Calculated properties

ordered PtGe0.25Si0.75 (#160) / PW91 (remark: doubtful: it includes the strain energy of another functional's geometry) / formation energy -0.4 eV/atom
cubic perovskite SrZrO3 / DFT (PBEsol) / lowest optical phonon at the zone centre (negative if imaginary) -79.60 cm⁻¹ / mean electronic relative permittivity 4.640 / long-wavelength refractive index (mean over directions) 2.154 / birefringence (extraordinary less ordinary index) 0.000
Pt-Cu compound Pt3Cu (#47) / DFT (PBE) / volume 15 Å³/atom
InBSb2 (#156) / revPBE / density of states within about 0.2 eV of the Fermi level 0.262 states/eV per atom / mean Fermi velocity 3.959 10⁵ m/s